Computed values

We ran r2SCAN meta-GGA on intermetallic Li4CaBi2 (R-3m) and found that its electron band mass is 0.34 m_e.

When BiTaO4 (P-4m2) is calculated with GGA-PBEsol, the electron band mass is 0.91 m_e.

We ran WC on ScHOSe (P21/m) and found that its electron band mass is 1.17 m_e.

We ran rVV10 on C18H10Cl2 (P-1) (P = 4 GPa) (remark: doubtful: two programs disagree under rVV10) and found that its electron band mass is 4.28 m_e.

We ran GGA-PBEsol on ordered CdSe0.75Te0.25 (Cm) (-1.2% biaxial strain parallel to (100)) (remark: doubtful: the gap is so narrow that the bands may be inverted) and found that its electron band mass is 0.05 m_e.

We ran HSE06 hybrid DFT on Ag2Na4I5Cl (C2/m) and found that its electron band mass is 0.27 m_e.

We ran PBEsol+U+SOC on strontium scandium oxide (Sr2Sc2O5) (P4/mmm) and found that its electron band mass is 0.75 m_e.

When cesium cadmium indium chloride (CsCdInCl6) (P312) is calculated with AM05, the electron band mass is 0.70 m_e.

We ran mBEEF on thallium lead bromide (Tl2PbBr4) (C2/m) (-3.6% uniaxial deformation along [100], cell otherwise fixed) and found that its electron band mass is 0.34 m_e.

When carbon dioxide (P42/mnm) is calculated with sX-LDA, the electron band mass is 0.68 m_e.

We ran HSE06 hybrid DFT on lead mercury sulfide (Pb5HgS6) (C2/m) (+0.8% biaxial strain parallel to (001)) and found that its electron band mass is 0.22 m_e.

We ran r²SCAN+D3(BJ) on cadmium tin oxide (CdSnO2) (Pmm2) (P = 8 GPa) and found that its electron band mass is 0.28 m_e.

When bismuth selenide (P31c) is calculated with r²SCAN+rVV10, the electron band mass is 0.25 m_e. In the lab, Bi2Se3 (R-3m) shows an electron mass of 0.16 m_e (density-of-states, from transport, extrapolated to band edge).

We ran PBEsol+D3(BJ) on AsOF (P21) ((010)-plane biaxial strain: +1%, cell clamped out of plane) and found that its electron band mass is 1.13 m_e.

We ran r²SCAN+D3(BJ) on C5H8BrIN2OSe (P-1) (remark: doubtful) and found that its electron band mass is 3.25 m_e.

We ran r2SCAN meta-GGA on tin lanthanum tantalum oxide (Sn2LaTaO6) (R-3) and found that its electron band mass is 0.50 m_e.

We ran r²SCAN+D3(BJ) on C26H20N2O4Te4 (C2/c) and found that its electron band mass is 2.00 m_e.

When rubidium lead arsenide (RbPbAs) (P63mc) is calculated with GGA-PBEsol, the electron band mass is 0.70 m_e.

When parawollastonite-type cadmium metasilicate (under uniaxial strain of +1% in the [010] direction) is calculated with HSE06 hybrid DFT, the electron band mass is 0.39 m_e.

We ran r2SCAN meta-GGA on sodium lead zinc sulfide (Na2PbZn2S4) (C2/m) and found that its electron band mass is 1.14 m_e.

When C16H11N3 (P-1) (P = 4 GPa) is calculated with r2SCAN meta-GGA (remark: doubtful), the electron band mass is 3.78 m_e.

When strontium magnesium fluoride (SrMg2F6) (C2/m) is calculated with GGA-PBEsol, the electron band mass is 0.55 m_e.

When Ba3HfGeO7 (I4mm) is calculated with GGA-PBEsol, the electron band mass is 0.61 m_e.

We ran HSE06 hybrid DFT on CdBr3 (C2) and found that its electron band mass is 1.03 m_e.

When PbCO3 (Pmmn) is calculated with SCAN, the electron band mass is 1.57 m_e.

When beryllium arsenide (BeAs2) (C2/c) (-1.6% biaxial strain parallel to (001)) is calculated with r2SCAN meta-GGA (remark: doubtful), the electron band mass is 0.40 m_e.

We ran MGGAC on TiLa2N2Se2 (I4/mmm) (remark: doubtful) and found that its electron band mass is 0.33 m_e.

When alpha-tungsten hexachloride (P = 3 GPa) is calculated with vdW-DF-C09 (remark: doubtful), the electron band mass is 0.92 m_e.

We ran r2SCAN meta-GGA on indium lead iodide (InPbI3) (Cmcm) and found that its electron band mass is 0.37 m_e.

We ran SCAN+rVV10 on Cd2PbSeTe2 (P3m1) (remark: doubtful) and found that its electron band mass is 0.20 m_e.

When In2O3 (Cmc21) (-1.5% biaxial strain in the (001) plane) is calculated with HSEsol, the electron band mass is 0.31 m_e. Experimentally, unstrained In2O3 (Ia-3) has an electron mass of 0.3 m_e (density-of-states).

When ordered Ga0.5Al0.5Sb (P3m1) is calculated with r2SCAN meta-GGA, the electron band mass is 0.10 m_e.